Simulation summary

| Compound | Symmetry | Case | Theory | Result |
|---|---|---|---|---|
| GaS | R-3m | Ni substituting for Ga, 1 in 14 | r²SCAN | net spin magnetisation per cell 1 μB; maximum local spin moment 0.811 μB |
| Pd<sub>3</sub>Rh<sub>2</sub> | R-3m | (10-11) surface, 9.4 Å film | r²SCAN+D3(BJ) | surface formation energy 2.54 J/m2 |